Computed values

Crystal  Case  Theory  Remark  Result
Mg on In's site near the interface of amorphous Al2O3 on amorphous In3GaZn2O8  2.4 Å into the amorphous In3GaZn2O8 from interface 1  HISS  one site in one model; a metastable level in HSE06; the same calculation in HSE06 missed its lab check  transition level above valence band of amorphous In3GaZn2O8 (0/-1) 1.43 eV
S-decorated O vacancy near the interface of amorphous HfO2 on amorphous In3GaZn2O8  0.1 Å into the amorphous HfO2 from interface 1  HSE  one site in one model; a metastable level; the glass itself may hold the carrier; this method missed its lab check  transition level above valence band of amorphous In3GaZn2O8 (+1/0) 0.92 eV